DFT results

formula, space group, theory, remark, result
ZrAuZn2, "F-43m, No. 216", r2SCAN meta-GGA, -, atomic volume 16.9 A^3/atom
CaMgCu2Ge2, "P-3m1, No. 164", r2SCAN meta-GGA, -, Im ε_inter at ħω = 3 eV 16; Im ε_inter at ħω = 5 eV 8.0
SrCuScS3, "Cmcm, No. 63", r2SCAN meta-GGA, -, EFG tensor eigenvalue V_zz for Sr 1.55 ×10²¹ V/m²; Sr quadrupolar asymmetry parameter η_Q 0.08; unsigned quadrupole coupling constant (QCC) of Sr 11.4 MHz; max. NQR freq. (Sr) 1.90 MHz; EFG tensor eigenvalue V_zz for Cu 0.88 ×10²¹ V/m²; Cu quadrupolar asymmetry parameter η_Q 0.82
BaZn3Ga2, "C2/m, No. 12", r2SCAN meta-GGA, -, formation energy per atom -0.26 eV/atom
Pt7InAs2, "I4/mmm, No. 139", r2SCAN meta-GGA, -, ω_p 4.83 eV; rms electron group velocity at E_F 7.46 ×10⁵ m/s; product of electrical resistivity ρ and carrier mean free path λ 16.7 ×10⁻¹⁶ Ω m²; minimum plasma energy ħω_p 4.69 eV; largest principal plasma frequency 5.11 eV; figure of merit ρλ along the optimal transport axis 15.0 ×10⁻¹⁶ Ω m²
ScWC2, "R-3m, No. 166", r2SCAN meta-GGA, -, formation energy per atom -0.48 eV/atom
Ba3Ge2As4, "C2/c, No. 15", r2SCAN+rVV10, -, E_hull 85 meV per atom; cohesive energy E_c 3.88 eV/atom; D_calc 5.09 g/cc
Li4SnRuO6, C2, r2SCAN meta-GGA, -, hole effective density of states (Nv) at room temperature 4.5e+20 per cm³; E(VB) − E(VB−1) in the spin channel of the valence-band maximum 2.11 eV; ΔE to VB top of opposite spin 0.56 eV
C11H8Br3O7Re, "P-1, No. 2", r2SCAN+rVV10 shifted to the HSE06 gap, -, theoretical onset–gap separation (E_onset − E_gap) 0.01 eV; direct absorption onset at α = 10 μm⁻¹ 2.74 eV; α_dir(589 nm) 0.00 per μm; ideal solar conversion efficiency of a 0.5 micron thick PV cell without phonon-assisted absorption 9.1 %
Pb2MnTeO6, "Fm-3m, No. 225", r2SCAN meta-GGA, -, T_N 54 K; mean-field transition temperature T_MF 119 K; Θ_CW -290 K; magnon bandwidth 23 meV; largest spin-wave velocity 14 km/s; velocity of the slowest spin waves 4.2 km/s
Cs4(O2)6Cl, Im-3, r2SCAN meta-GGA, -, depth of the other spin channel's band edge below the valence band maximum 0.42 eV; spin splitting between the conduction band edges 0.63 eV
Ac2HgO4, "C2/m, No. 12", r2SCAN with spin–orbit coupling, -, spin splitting ΔE_VB 0.00 meV; linear spin-splitting coefficient for holes 0.00 eV Å; conduction band spin-splitting energy 0.00 meV; CB spin-splitting coefficient α 0.00 eV Å
TiGeVO6, "P4_2nm, No. 102", r2SCAN+U, -, 3d orbital population per Ti atom (occupied states) 1.8; mean energy of the filled titanium 3d states measured from the valence band edge -3.95 eV; 4s orbital population per Ge atom (occupied states) 0.6; mean energy of the filled germanium 4s states measured from the valence band edge -8.24 eV; 4p orbital population per Ge atom (occupied states) 0.9; mean energy of the filled germanium 4p states measured from the valence band edge -5.47 eV
YTa(PO4)2(SO4), "Cc, No. 9", r2SCAN meta-GGA, -, D_calc 3.52 g/cc
YRhB4, "I4/mmm, No. 139", r2SCAN meta-GGA, -, ω_p 2.66 eV; rms electron group velocity at E_F 4.15 ×10⁵ m/s; product of electrical resistivity ρ and carrier mean free path λ 31.4 ×10⁻¹⁶ Ω m²; minimum plasma energy ħω_p 1.91 eV; largest principal plasma frequency 2.97 eV; figure of merit ρλ along the optimal transport axis 25.9 ×10⁻¹⁶ Ω m²
Na4BaBr6, "Cmcm, No. 63", r2SCAN+rVV10 shifted to the HSE06 gap, -, n_a(589 nm) 1.78; n_b(589 nm) 1.77; index of refraction along c at a wavelength of 589 nm 1.76
Sc4Co2NiGa, "R-3m, No. 166", r2SCAN with spin–orbit coupling, -, Co orbital moment for magnetization along the c axis 0.050 μ_B; Ni orbital moment for magnetization along the c axis 0.033 μ_B; Co orbital moment for magnetization along the a axis 0.050 μ_B; Ni orbital moment for magnetization along the a axis 0.034 μ_B
CuTi2S4, "R-3m, No. 166", HSE06 hybrid DFT, -, size of the largest magnetic moment inside any titanium atomic sphere 0.81 μ_B
CaPd2As, "Pnma, No. 62", r2SCAN meta-GGA, -, g(E_F) 0.40 per eV per atom
C26H34Br2N2, P-1, r2SCAN+rVV10 shifted to the HSE06 gap, -, long-wavelength refractive index 1.71; clamped-ion dielectric permittivity ε(∞) 2.92; refractive index n (λ = 589 nm) 1.74; optical birefringence (λ → ∞) 0.241; birefringence value (Δn) at λ = 589 nm 0.268; Abbe number V_d 34
KNa2ThF8, "I-4m2, No. 119", r2SCAN meta-GGA, -, total spin moment (SOC included) 0.96 μB per formula unit
Rh5CuZn2B2, "P4/mbm, No. 127", r2SCAN meta-GGA, -, reflectivity for light of wavelength 450 nm 50 %; reflectivity for light of wavelength 550 nm 52 %; reflectivity for light of wavelength 633 nm 54 %; reflectivity for light of wavelength 650 nm 55 %
MnCo5, P4/mmm, r2SCAN meta-GGA, "metallic, and in good metals electrons carry most of the heat", Pugh's ratio B/G 1.77; longitudinal sound velocity 6.18 km/s; shear sound velocity 3.51 km/s; Debye velocity 3.90 km/s; characteristic Debye temperature Θ 517 K; minimum lattice contribution to the thermal conductivity 1.5 W/mK
SrCo(PO4)2, P-1, r2SCAN+U, -, net magnetization 0.00 μ_B/atom